First-principles data

monoclinic FeCaBaF7 (P21/c, #14) by r2SCAN+U -> E_form -3.60 eV/atom
cubic Ga6FeTb4Ge6 (Im-3m, #229) by r2SCAN meta-GGA -> E_form -0.49 eV/atom
orthorhombic Sn2ZrSe4 (Pbam, #55) by r2SCAN+rVV10 -> E_form -0.91 eV/atom
tetragonal NbTl2NaSe4 (I-4, #82) by r2SCAN+rVV10 -> E_form -0.76 eV/atom
triclinic Np2Rb5F12 (P-1, #2) by r2SCAN+U -> E_form -3.48 eV/atom
monoclinic ordered Sr0.5Ca1.5UN3 (C2/m, #12) by r2SCAN meta-GGA -> E_form -1.47 eV/atom
cubic Sc6Si2C (Fm-3m, #225) by r2SCAN meta-GGA -> E_form -0.57 eV/atom
monoclinic Nb2Zr4Ge3C3 (C2/c, #15) by r2SCAN meta-GGA -> E_form -0.81 eV/atom
rhombohedral AuBiSeS (R3m, #160) by r2SCAN+rVV10 -> E_form -0.18 eV/atom
rhombohedral Al7Nb6 (R-3m, #166) by r2SCAN meta-GGA -> E_form -0.39 eV/atom
tetragonal CuNi (I41/amd, #141) by r2SCAN meta-GGA -> E_form 0.06 eV/atom
rhombohedral Y8AsP4S3 (R-3m, #166) by r2SCAN meta-GGA -> E_form -2.08 eV/atom
tetragonal ZnNa2SiS4 (I-4, #82) by r2SCAN meta-GGA -> E_form -1.12 eV/atom
monoclinic Pb2K2TeSe2 (C2/m, #12) by r2SCAN+rVV10 -> E_form -0.80 eV/atom
triclinic MnAg2TlCl6 (P1, #1) by r2SCAN+U+rVV10 -> E_form -0.98 eV/atom
triclinic C10H20MgO12 (P-1, #2) by r2SCAN+rVV10 -> E_form -0.83 eV/atom